{"formula": "hydroxylated (101) face of α-cristobalite SiO₂ with 4.9 OH nm⁻² present as single silanols", "case": "band of the O-H stretch of weakly hydrogen-bonded OH bonded to Si (the higher in wavenumber of 2 such; 2 modes per cell) at the reacting site before the step O-H* + Mo(NMe2)4 → O-Mo(NMe2)3* + HNMe2, supercell cross-section 1.6 nm²", "xc": "GGA-PBEsol", "mean bond length ⟨r⟩ of the stretching bonds [Å]": 0.979}
{"formula": "NH₂/NH-terminated β-Si₃N₄(0001) (6.0 NH₂ nm⁻², 6.0 NH nm⁻²)", "case": "band of the antisymmetric Si-N stretch of NH bonded to two Si (one mode per cell) at the reacting site before the step Ru(chd)(CO)3 → Ru(chd)(CO)2* + CO (chd = 1,3-cyclohexadiene), supercell cross-section 1.5 nm²", "xc": "rev-vdW-DF2", "mean bond length ⟨r⟩ of the stretching bonds [Å]": 1.718}